Calculations on GaTeCl (space group Pnnm) with the Wannier-Mott model (on r2SCAN's masses and permittivity) yield an excitonic binding energy E_B from the Mott–Wannier model of 0.092 eV and an a_exc (Wannier-Mott) of 13.9 Å.